{"compound": "orthorhombic CaZrO₃", "space_group": "Pnma", "method": "r²SCAN", "hole polaron level depth (ε_pol − E_VBM) [eV]": 1.87, "E_ST (hole) [eV]": 0.694}
{"compound": "Bi2 O5 Ti1", "space_group": "Cmc2₁", "method": "r²SCAN", "hole polaron level depth (ε_pol − E_VBM) [eV]": 1.23, "E_ST (hole) [eV]": 0.43, "O-site self-trapped hole (STH) level above the valence band edge [eV]": 0.00}
{"compound": "Ca3Al3N5", "space_group": "P-1", "method": "r²SCAN", "hole polaron level depth (ε_pol − E_VBM) [eV]": 0.76, "E_ST (hole) [eV]": 0.234}
{"compound": "Li2CdSnS4", "space_group": "Pmn21", "method": "r²SCAN", "hole polaron level depth (ε_pol − E_VBM) [eV]": 0.77, "E_ST (hole) [eV]": 0.114}
{"compound": "Cd1 Mg2 O4 Zn1", "space_group": "I4̄2m", "method": "r²SCAN", "hole polaron level depth (ε_pol − E_VBM) [eV]": 0.64, "E_ST (hole) [eV]": 0.193}
{"compound": "Ca1 Ge1 Li2 O4", "space_group": "I4̄2m", "method": "r²SCAN", "hole polaron level depth (ε_pol − E_VBM) [eV]": 2.09, "E_ST (hole) [eV]": 0.67}
{"compound": "La3 O6 Sn1", "space_group": "R3̄", "method": "r²SCAN", "hole polaron level depth (ε_pol − E_VBM) [eV]": 2.50, "E_ST (hole) [eV]": 1.431}
{"compound": "B2 Ca1 H10 N2", "space_group": "C2", "method": "r2SCAN+rVV10", "hole polaron level depth (ε_pol − E_VBM) [eV]": 2.19, "E_ST (hole) [eV]": 0.793}